DFT results

According to DFT-PBEsol, LuTaSe₄ in P2/c has a V/N of 23.6 Å³/atom.
According to HSE12s, TiNb₂Ru₃ in P4/mmm has a V/N of 15.0 Å³/atom.